Computed values

Calculations on the (101) surface of Rh5Zn in P4/mmm (7.8 Å film) with HSE06 yield an electronic density of states near the Fermi level (within about 0.2 eV) of 0.793 states/eV per atom.
Calculations on Y₅SiTe₅ in C2/m with rev-vdW-DF2 yield a calculated energy gap of 0.00 eV.
Calculations on the (110) surface plane of MgLaNiAl in Cmc2₁ (4.0 Å film) with PBEsol yield a γ_surf of 1.19 J/m².
With BLYP, we obtain for the (101̄1) surface plane of BaGa₂Ge₂ in P3̄m1 (13.4 Å film) an electronic density of states near the Fermi level (within about 0.2 eV) of 0.135 states/eV per atom.